DFT results

* Ge (Fd-3m), ordered alloy with As on 1 of 16 Ge sites, neutral Ge15As cell of symmetry F-43m, in tension along [111], other stresses relaxed: r²SCAN length of the most stretched Ge–As bond at 0% tensile strain 2.525 Å, length of the most stretched Ge–As bond at 1% tensile strain 2.538 Å, length of the most stretched Ge–As bond at 2.5% tensile strain 2.568 Å, length of the most stretched Ge–As bond at 5% tensile strain 2.623 Å, length of the most stretched Ge–As bond at 7.5% tensile strain 2.691 Å, length of the most stretched Ge–As bond at 10% tensile strain 2.770 Å